{"formula": "tetragonal ZrTi₂GaC", "sg": "P4/mmm, tetragonal", "xc": "DFT (r2SCAN)", "fractional change in magnetic moment per fractional change in volume": 2.39, "modulus of hydrostatic compression [GPa]": 151}
{"formula": "orthorhombic Sr₃MgMn₂O₇", "sg": "Pmm2, orthorhombic", "xc": "r2SCAN+U", "fractional change in magnetic moment per fractional change in volume": 0.21, "modulus of hydrostatic compression [GPa]": 120}
{"formula": "orthorhombic LaFe₄Al", "sg": "Cmmm, orthorhombic", "xc": "DFT (r2SCAN)", "fractional change in magnetic moment per fractional change in volume": 0.76, "modulus of hydrostatic compression [GPa]": 93.0}
{"formula": "cubic La₂₁Fe₈C₁₂Bi₇", "sg": "Fm-3m, cubic", "xc": "DFT (r2SCAN)", "fractional change in magnetic moment per fractional change in volume": 1.29, "modulus of hydrostatic compression [GPa]": 61.3}